With r²SCAN, we obtain for V3Al (space group Pm-3n) (+1.5% uniaxial strain along [110]) a net moment of 0.00 μB per atom.